Computed values

1. rubidium metaphosphate (P2_1/c): PBE calculated band gap 5.10 eV
2. V3Fe2Si3N (P6_3/mcm): PBEsol calculated band gap 0.00 eV